According to RPBE, a sheet of W2Se3Te (biaxial strain ε_∥ = +0.8%) has a hole effective mass m_h* harmonically averaged over directions of 0.442 m0.
At the PBE+D3(BJ) level, CuScI3Br (Cm, No. 8) shows a hole effective mass m_h* harmonically averaged over directions of 0.770 m0.
At the GGA-PBE level, Mg4AlNbO8 (I-4, No. 82) (+3.38% [001]/[100] shear strain) (remark: doubtful) shows a hole effective mass m_h* harmonically averaged over directions of 2.961 m0.
According to r²SCAN, ZrSiC2 (P63mc, No. 186) has a hole effective mass m_h* harmonically averaged over directions of 0.279 m0.
According to GGA-PBE, Ga3AlP4 (Cm, No. 8) (+3% biaxial strain parallel to (001), zero out-of-plane strain) has a hole effective mass m_h* harmonically averaged over directions of 0.233 m0, an E_strain of 20.42 meV atom⁻¹ and a ⟨σ_∥⟩ (tension positive) of 4.890 GPa.
According to r²SCAN, SnGeSi2O8 (Immm, No. 71) (+2% uniaxial deformation along [100]) has a hole effective mass m_h* harmonically averaged over directions of 1.333 m0, an E_strain of 4.974 meV atom⁻¹ and a uniaxial stress (tension positive) of 8.774 GPa.
At the r²SCAN level, jadeite (NaAlSi2O6) (C2/c) (-0.75% biaxial strain in the (001) plane) (remark: doubtful) shows a hole effective mass m_h* harmonically averaged over directions of 2.700 m0.
According to GGA-PBE, CaSrZr2O6 (Amm2, No. 38) (remark: doubtful) has a hole effective mass m_h* harmonically averaged over directions of 1.711 m0.
According to LDA (VWN), cubic perovskite yttrium orthoaluminate has a hole effective mass m_h* harmonically averaged over directions of 0.734 m0.
At the GGA-PBEsol level, CdMg3S3Te (P3m1, No. 156) shows a hole effective mass m_h* harmonically averaged over directions of 0.450 m0.
According to GGA-PBE, ScInGaN3 (P3m1, No. 156) (ε_biax = -1.6% in the (10-10) plane) (remark: doubtful) has a hole effective mass m_h* harmonically averaged over directions of 0.657 m0.
At the GGA-PBE level, ZrTi3O8 (P1, No. 1) (remark: doubtful) shows a hole effective mass m_h* harmonically averaged over directions of 1.582 m0.